Calculated properties

SbNiF6 [R-3], at 6 GPa / BLYP+SOC / calculated Eg: 0.00 eV
rock-salt ZrN, [001]–[110] shear strain: +2.25% / DFT (r2SCAN) / calculated Eg: 0.00 eV; vs measured: unstrained ZrN (NaCl type, Fm-3m): band gap = 0 eV (a metal, no gap)
monoclinic ordered InCuHfSe2.5S0.5 [#6], uniaxial [100] strain of +3% / hybrid DFT (HSE06) / calculated Eg: 0.98 eV
monoclinic C6H6Te6 [#14] / r²SCANh / calculated Eg: 2.56 eV
tetragonal ordered PtGe0.5Si0.5 [#129] / hybrid DFT (HSE06) / calculated Eg: 0.00 eV
orthorhombic Au2CdSnS4 [#31], same cell size and shape as Au2CdGeS4 / hybrid DFT (HSE06) / calculated Eg: 1.63 eV
rhombohedral Sc4IrAg2Zn [#166] / DFT (r2SCAN) / calculated Eg: 0.00 eV
In2Sc3Ga2N7 [I4mm] / MS0 / calculated Eg: 0.57 eV
tetragonal Sb5Se4 [#87] / TM / calculated Eg: 0.00 eV
tetragonal Mg3Cd2ZnTe6 [#115], uniaxial [001] strain of +1.5% / hybrid DFT (HSE06) / calculated Eg: 2.31 eV
monoclinic PdSeBr [#12] / hybrid DFT (HSE06) / calculated Eg: 1.42 eV
orthorhombic TiSiGe [#38], under biaxial strain of -1.5% in the (010) plane / DFT (PBEsol) / calculated Eg: 0.00 eV
trigonal AgGaS2 [#156], same cell size and shape as AgAlS2 / B3LYP / calculated Eg: 2.03 eV; vs measured: unstrained AgGaS2 (I-42d): band gap = 2.73 eV
tetragonal NbNi8 [#139], under biaxial strain of +1.5% in the (100) plane / DFT (PBEsol) / calculated Eg: 0.00 eV
Zn4STe3 [P-43m] / DFT-LDA / calculated Eg: 1.06 eV
hexagonal VPd3 [#194], under biaxial strain of +0.75% in the (0001) plane / hybrid DFT (HSE06) / calculated Eg: 0.00 eV